| compound | symmetry | system | theory | remark | result |
|---|---|---|---|---|---|
| tetragonal Al3Os2 | I4/mmm, No. 139 | Os self-interstitial, non-split, open-site interstitial, lowest E_f of those found | RPBE + dilute-defect thermodynamics with r²SCAN vibrations | not checked against measurements; uses lower magnetic states in which it wasn't relaxed | log₁₀ of the thermal-equilibrium defect concentration per lattice site at 400 °C at exact stoichiometry -46.7; base-10 logarithm of the equilibrium number of defects per lattice site at 400 °C in off-stoichiometric material with 0.2 at.% excess aluminum -51.4; base-10 logarithm of the equilibrium number of defects per lattice site at 400 °C in off-stoichiometric material with 0.2 at.% excess osmium -42.0 |
| tetragonal Al3Nb (niobium trialuminide) | I4/mmm, No. 139 | Nb vacancy, tetragonal D0_22-ordered, space group I4/mmm (No. 139) | RPBE + dilute-defect thermodynamics with r²SCAN vibrations | the same calculation in r2SCAN missed its lab check on diffusion in compounds | log₁₀ of the thermal-equilibrium defect concentration per lattice site at 400 °C at exact stoichiometry -11.5; base-10 logarithm of the equilibrium number of defects per lattice site at 400 °C in off-stoichiometric material with 0.2 at.% excess aluminum -2.6; base-10 logarithm of the equilibrium number of defects per lattice site at 400 °C in off-stoichiometric material with 0.2 at.% excess niobium -18.3 |
| Al5Mo | R-3c | Al vacancy, site of multiplicity 12 and symmetry 3. | RPBE + dilute-defect thermodynamics with r²SCAN vibrations | the same calculation in r2SCAN missed its lab check on diffusion in compounds | log₁₀ of the thermal-equilibrium defect concentration per lattice site at 400 °C at exact stoichiometry -6.9; base-10 logarithm of the equilibrium number of defects per lattice site at 400 °C in off-stoichiometric material with 0.2 at.% excess aluminum -7.5; base-10 logarithm of the equilibrium number of defects per lattice site at 400 °C in off-stoichiometric material with 0.2 at.% excess molybdenum -4.9 |
| trigonal Al3Cu2 | P-3m1, No. 164 | Al self-interstitial, non-split, open-site interstitial, lowest E_f of those found | r²SCAN + dilute-defect thermodynamics with r²SCAN vibrations | not checked against measurements | log₁₀ of the thermal-equilibrium defect concentration per lattice site at 400 °C at exact stoichiometry -8.9; base-10 logarithm of the equilibrium number of defects per lattice site at 400 °C in off-stoichiometric material with 0.2 at.% excess aluminum -8.8; base-10 logarithm of the equilibrium number of defects per lattice site at 400 °C in off-stoichiometric material with 0.2 at.% excess copper -8.9 |
| tetragonal LaSi2 (lanthanum disilicide) | I4_1/amd, No. 141 | La self-interstitial, non-split, open-site interstitial, lowest E_f of those found | RPBE + dilute-defect thermodynamics with r²SCAN vibrations | not checked against measurements | log₁₀ of the thermal-equilibrium defect concentration per lattice site at 400 °C at exact stoichiometry -50.7; base-10 logarithm of the equilibrium number of defects per lattice site at 400 °C in off-stoichiometric material with 0.2 at.% excess lanthanum -44.0; base-10 logarithm of the equilibrium number of defects per lattice site at 400 °C in off-stoichiometric material with 0.2 at.% excess silicon -53.8 |
| HfSi | Pnma | Hf on Si's site paired with interstitial Si, lowest such form found | PBEsol + dilute-defect thermodynamics with r²SCAN vibrations | not checked against measurements | log₁₀ of the thermal-equilibrium defect concentration per lattice site at 400 °C at exact stoichiometry -53.8; base-10 logarithm of the equilibrium number of defects per lattice site at 400 °C in off-stoichiometric material with 0.2 at.% excess hafnium -39.2; base-10 logarithm of the equilibrium number of defects per lattice site at 400 °C in off-stoichiometric material with 0.2 at.% excess silicon -62.7 |
| cubic AuAl2 (purple plague) | Fm-3m, No. 225 | Al self-interstitial, non-split, open-site interstitial, lowest E_f of those found | r²SCAN + dilute-defect thermodynamics with r²SCAN vibrations | not checked against measurements | log₁₀ of the thermal-equilibrium defect concentration per lattice site at 400 °C at exact stoichiometry -11.5; base-10 logarithm of the equilibrium number of defects per lattice site at 400 °C in off-stoichiometric material with 0.2 at.% excess aluminum -9.1; base-10 logarithm of the equilibrium number of defects per lattice site at 400 °C in off-stoichiometric material with 0.2 at.% excess gold -14.0 |
| orthorhombic PdSi (palladium monosilicide) | Pnma, No. 62 | Si vacancy | PBEsol + dilute-defect thermodynamics with r²SCAN vibrations | the same calculation in r2SCAN missed its lab check on diffusion in compounds | log₁₀ of the thermal-equilibrium defect concentration per lattice site at 400 °C at exact stoichiometry -7.5; base-10 logarithm of the equilibrium number of defects per lattice site at 400 °C in off-stoichiometric material with 0.2 at.% excess palladium -3.2; base-10 logarithm of the equilibrium number of defects per lattice site at 400 °C in off-stoichiometric material with 0.2 at.% excess silicon -11.7 |